DFT results

Crystal	System	Functional	Remark	Bader charge on the attacked Zn atom [e]	AIM charge on the departing oxygen atom [e]	Bader charge of the molecule-derived O [e]	Bader charge of the transferred hydrogen [e]
non-crystalline InGaZnO₄	reaction Zn-O + CH3OH → Zn-OCH3 + H-O of one molecule with one Zn-O bond, at one 1.97 Å bond picked for a low transition state, with the attacked Zn bonded to 4 O, and the leaving O to 2 Zn and 2 In at angles of 84°, 113° and 166° to the bond, at the transition state	r2SCAN+rVV10	a learned potential made the glass; other bonds change too; the highest of 2 saddles; a higher saddle may lie on the way	1.31	-1.30	-1.24	0.66